DFT results

When the Mn_B defect in c-boron nitride (charge +1, spin 1/2, about D2d symmetry, nucleus: B with 4 N at 1.56 to 1.57 Å, 3.62 Å from the atom with the most spin, mean of 2 alike) is calculated with HSE06 (remark: in a test radical the isotropic part was over 25% off the all-electron value), the principal ¹¹B hyperfine value (smallest in size) is -0.26 MHz, the principal ¹¹B hyperfine value (middle in size) is -0.29 MHz, the principal ¹¹B hyperfine value (largest in size) is 1.61 MHz and the core-polarization part of the isotropic ¹¹B hyperfine coupling is 0.00 MHz.